Compound  System  Functional  Cu-I distance (bond that the reaction breaks) [Å]  Cu-I Mayer bond order (bond that the reaction breaks)  Al-N distance (bond that the reaction breaks) [Å]  Al-N Mayer bond order (bond that the reaction breaks)  Cu-N distance (bond that the reaction forms) [Å]  Cu-N Mayer bond order (bond that the reaction forms)
the reactant complex of the gas-phase ligand exchange CuI + Al(N(CH3)2)3 → Cu(N(CH3)2) + Al(N(CH3)2)2I  singlet  ωB97X-D3(BJ)  2.38  1.07  1.86  0.76  1.96  0.52